First-principles data

Task: estimate the SevenNet-0 (machine-learned potential) result for rhombohedral Cu1 F6 Mo1 (space group R-3, #148) (remark: doubtful: it relaxed to a cell whose proportions differ from the given one's by over 8%; without LO-TO splitting).
Answer: highest-frequency Γ mode without LO–TO splitting 535 cm^-1